DFT results

crystal & symmetry & theory & magnetization M [μB/atom] \\
\hline
LaCCl & C2/m & r2SCAN+rVV10 & 0.00 \\
Lu3O3SCl & R-3m & r2SCAN+rVV10 & 0.00 \\
ScCu2GeSi & P4/mmm, #123 & r²SCAN & 0.00 \\
double perovskite Ba2InNbO6 & - & r2SCAN+rVV10 & 0.00 \\
Cs2Pd4In3 & P-3m1, #164 & LDA & 0.00 \\
scheelite-type CaSeO4 & - & r2SCAN+rVV10 & 0.00 \\
U2Mo3Ge4 & P21/c & r²SCAN & 0.49 \\
PbSnF8 & I-4m2, #119 & r2SCAN+rVV10 & 0.00 \\